yttrium manganese rhodium boride (Y₂MnRh₄B₄) (space group Fmmm, No. 69)
functional: r2SCAN meta-GGA
bulk modulus: 176 GPa

TeSe₂ (space group P3̄m1, No. 164)
functional: r²SCAN+D4
calculated band gap: 0.2 eV

SrMo8O12 (space group P4/mnc), (100) surface
functional: r2SCAN meta-GGA
surface energy: 1.3 J/m²

Hf₄VC₃P₂ (space group P3̄m1, No. 164)
functional: r2SCAN meta-GGA
density: 10.32 g/cm³
energy above competing phases: 18 meV/atom
cohesive energy: 7.09 eV/atom
states at Fermi level: 0.24 per eV per atom